{"formula": "a rearranged form of fluorinated rutile TiO2(110), with terminal F and bridging F, after adsorbing 0.9 HF per nm²", "case": "1.15 nm² cell", "xc": "r2SCAN+rVV10", "remark": "from a provisional projection; sensitive to the slab's thickness", "mean ICOHP in the starting surface of the oxygen–titanium back bonds that remain intact, surface O subsequently bonded to 1 added H [eV]": -6.20, "mean ICOHP of remaining oxygen–titanium back bonds after the modification at surface O attached to 1 added H [eV]": -3.78}